crystal & symmetry & case & functional & remark & result \\
\hline
reaction NbH2(Cp)* → NbH(Cp)* + H* on Si-terminated NbSi2(10-12) & - & - & rev-vdW-DF2 & this method puts whole depositions too far uphill; the surface itself rearranges & energy of reaction with all species adsorbed separately -0.22 eV \\
HfNi$_{4}$As$_{2}$ & P4$_{2}$/mnm, No. 136 & r2SCAN-optimized geometry & r²SCAN & - & ballistic conductance per unit area across the (001) plane 0.732 ×10¹⁵ S/m²; ballistic conductance per unit area across the (100) plane 0.554 ×10¹⁵ S/m²; ballistic conductance per unit area across the (110) plane 0.556 ×10¹⁵ S/m²; ballistic conductance per unit area across the (101) plane 0.696 ×10¹⁵ S/m²; ballistic conductance per unit area across the (111) plane 0.667 ×10¹⁵ S/m² \\
loss of one H atom from adsorbed CH$_{2}$C(CH)O to the Rh(111) surface, leaving CH$_{2}$C(C)O* and H* & - & - & r²SCAN+rVV10//rev-vdW-DF2 & not checked against measurements; the slab's lower magnetic state isn't used & energy of reaction with all species adsorbed separately -0.17 eV \\
gaseous GeMe3Cl & - & name: chlorotrimethylgermane & binary-encounter-Bethe (BEB) theory on Hartree-Fock orbitals with an ωB97M-V threshold & not checked against measurements & total electron-impact ionization cross section Q$_{ion}$(12 eV) 0.476 Å²; total electron-impact ionization cross section Q$_{ion}$(15 eV) 1.91 Å²; total electron-impact ionization cross section Q$_{ion}$(20 eV) 5.57 Å²; total electron-impact ionization cross section Q$_{ion}$(30 eV) 10.7 Å²; total electron-impact ionization cross section Q$_{ion}$(50 eV) 14.7 Å²; total electron-impact ionization cross section Q$_{ion}$(70 eV) 15.3 Å² \\
H:Si$_{0.5}$Ge$_{0.5}$(100)-(2×1) with both atoms of every dimer singly H-terminated & - & Cl atom (bonded to Al; one of 3 alike) of intact adsorbed AlCl3, coverage = 0.82/nm2 & r²SCAN+rVV10 & one random arrangement of the alloy & d_Cl-Al 2.10 Å; height along the surface normal, measured from the adsorbate-free slab's topmost heavy atom 3.0 Å \\
gas-phase dissociative ionization e⁻ + iPr-amd → (CH3)2CHNC(CH3)NC(CH3)2 + H⁺ + 2 e⁻ & - & parent molecule: the neutral radical of the N,N'-diisopropylacetamidinato ligand & ωB97M-V//ωB97X-D3(BJ) & not checked against measurements & thermochemical onset at 0 K 14.77 eV \\
amorphous InGaZnO4 & - & Ga atom (bonded to 4 O; 2.83 Å from the defect) at an O vacancy holding one H (charge +1; as H on metal; the missing O was bonded to 2 Ga and 1 Zn; nearest metals Ga at 1.8 Å, Zn at 2.0 Å, Ga at 2.8 Å, In at 2.9 Å and In at 3.4 Å) & r²SCAN & not checked against measurements; a learned potential made the glass; includes a lasting rearrangement of the glass; without the cell's charged background, about 0.2 eV higher per unit of positive charge; with the core hole its sign may differ & Ga 1s binding energy shift in the initial-state approximation, relative to the Ga mean in the pristine film 0.38 eV; initial-state gallium 1s core-electron binding energy minus that of the same atom without the defect 0.21 eV \\
fluorite-type CoSi$_{2}$ & Fm-3m, No. 225 & Ni-on-Co substitution & PBEsol & not checked against measurements & principal value of the isotropic elastic dipole tensor, P (positive = expansive) 0.9 eV \\
Au at an Ta site in a-Ta$_{36}$Si$_{14}$N$_{50}$ & - & arithmetic mean over sites & r²SCAN & not checked against measurements; a learned potential made the glass; the glass settled further at some sites; only 1 site gave a value; sites were chosen for an easy hop of the host's atom & vacancy-mediated migration barrier into an adjacent Ta vacancy 0.47 eV \\
wurtzite AlN alloyed with In at 41.7% of the cation sites & - & 0 GPa, one Al$_{28}$In$_{20}$N$_{48}$ quasirandom supercell, spatially uniform +P to −P switching through P6_3/mmc & r²SCAN & the same calculation in r2SCAN+rVV10 missed its lab check; real films switch at far lower fields & homogeneous-switching coercive field from the path's steepest slope, forward 36.2 MV/cm; theoretical intrinsic coercivity from the steepest slope of the polarization-reversal path, backward 36.4 MV/cm \\
Si(100)-(2×1), with one Cl on each dimer atom & - & etch step (*Ge)2SiCl2 + HCl(g) → (*Ge)SiCl3 + *GeH (HCl breaking the Si-Ge back bond; once the site has reacted with 1 Cl2; Ge in place of two of the site's Si neighbours), 1.18 nm² cell & HSE06-D3(BJ)//r²SCAN+rVV10 with a CCSD(T) cluster correction & r2SCAN+rVV10 missed its lab check on barriers; a lower path may exist; includes the strain of a crowded layer & intrinsic activation energy (relative to the adsorbed reactant) 2.25 eV; E$_{TS}$ relative to the separated reactants 2.09 eV; backward reaction barrier 2.08 eV; largest cumulative energy rise between any state and a later one on the reaction pathway 2.25 eV \\
NbNiAs$_{2}$ & Pnma, No. 62 & DFT-r2SCAN optimised structure, b$_{0}$ < a$_{0}$ < c$_{0}$ & r²SCAN+SOC & - & average Fermi velocity 3.60 ×10⁵ m/s \\